Simulation summary

Compound; System; Functional; Mean distance from C to 3 O neighbours (for the defect's C) [Å]
alpha-Al2O3; carbon–hafnium defect pair (CAl–HfAl), C3-symmetric defect with net charge +2; RPBE at r²SCAN's lattice; 1.306